Simulation summary

[r2SCAN+rVV10] NaInTe [Cmcm, No. 63]: mean atomic volume = 31.3 Å3/atom
[optB86b-vdW] GeBrCl4 [P-3, No. 147]: net spin moment = 0.00 μB per atom
[DFT (PBEsol)] Sc2SnI2 [R-3m, No. 166]: λ⟨ω²⟩ = 64 meV², logarithmic average phonon frequency ω_log = 11.7 meV
[r2SCAN meta-GGA] BaGe2As2 [P42mc]: low-frequency dielectric constant = 19.9
[r2SCAN meta-GGA] LiBeN [P21/c]: zero-field quadrupolar resonance frequency ν_NQR for Li-7 = 0.071 MHz, quadrupole coupling constant CQ of ⁷Li = 0.139 MHz
[PBE0] CsHBr2 [Immm, No. 71]: E_f = -1.15 eV per atom
[r2SCAN meta-GGA] Tl2HfCl6 [Fm-3m, No. 225]: mh* along the heaviest direction = 1.906 m0, separation ΔE between the top valence band and the next lower band at the hole band edge = 0.07 eV, mean effective mass m* of the heavier charge carrier = 2.33 m0, ratio of the larger to the smaller of the average electron and hole effective masses = 1.22
[r2SCAN meta-GGA] CuZn4PS3 [R3m, No. 160]: mean atomic volume = 18.6 Å3/atom
[r2SCAN meta-GGA] KMgPO4 [Pna2_1, No. 33]: high-frequency dielectric constant = 2.32
[r2SCAN+rVV10] AgTaS2 [P6_3/mmc, No. 194]: calculated density = 7.86 g cm⁻³, cohesive energy (E_coh) = 5.32 eV per atom, Fermi-level density of states = 0.138 per eV per atom
[DFT (PBEsol)] BaIn2Cl6 [R-3, No. 148]: net spin moment = 0.00 μB per atom
[r2SCAN meta-GGA] Ca2RhH5 [I4mm, No. 107]: net spin moment = 0.00 μB per atom
[r2SCAN+rVV10] Cs2Pb2ClF5 [Imm2, No. 44]: calculated density = 5.63 g cm⁻³, energy above the convex hull of competing phases = 49 meV/atom, cohesive energy (E_coh) = 3.92 eV per atom
[r2SCAN, of the electrons alone, at long wavelengths] Ba3WO5Cl2 [Imm2, No. 44]: optical birefringence = 0.004, RI = 1.875
[r2SCAN meta-GGA] BiZn2VO6 [P-1, No. 2]: mean atomic volume = 13.0 Å3/atom
[r2SCAN+rVV10] cubic SrZrO3 [Pm-3m, No. 221]: E_f = -3.60 eV per atom; vs measured: SrZrO3 (Pnma): formation enthalpy -1767.3 kJ/mol (298 K)
[r2SCAN meta-GGA] HfTaB3 [Cmcm, No. 63]: calculated density = 12.51 g cm⁻³, energy above the convex hull of competing phases = 18 meV/atom, cohesive energy (E_coh) = 7.56 eV per atom, Fermi-level density of states = 0.13 per eV per atom
[r2SCAN meta-GGA] Cs2SiP2 [Ibam, No. 72]: net spin moment = 0.00 μB per atom
[r2SCAN meta-GGA] RbPt3B [P6/mmm, No. 191]: solar absorptance αs (flat surface) = 44 %, quasi-static Q_LSPR (−ε1/ε2) at 633 nm = 0.00, reflectance R at λ = 633 nm = 45 %, visible light transmission (VLT) at 10 nm film thickness = 24 %, difference in %R between polarizations (λ = 633 nm) = 14 points
[r2SCAN+rVV10] rock-salt GaN [Fm-3m]: electron density-of-states effective mass = 0.54 m0, lightest principal electron mass = 0.25 m0, electron effective mass in the heaviest direction = 0.25 m0, splitting between the lowest and next conduction bands at the conduction band minimum = 5.00 eV, hole density-of-states effective mass = 5.76 m0, hole effective mass in the lightest direction = 0.62 m0; vs measured: GaN (hexagonal, P63mc): hole mass 0.8 m_e (300 K); GaN (wurtzite, P63mc): electron mass 0.2 m_e (300 K)
[r2SCAN meta-GGA] Th2RhSiP [P6_3/mmc, No. 194]: net spin moment = 0.00 μB per atom
[r2SCAN meta-GGA] TcBe2 [Fd-3m]: E_f = -0.41 eV per atom
[r2SCAN meta-GGA] Mg2TaN3 [Imm2, No. 44] (remark: without LO-TO splitting): highest-frequency Γ mode without LO–TO splitting = 709 cm⁻¹
[r2SCAN meta-GGA] Ca2Ni2GaC [Immm, No. 71]: E_f = -0.37 eV per atom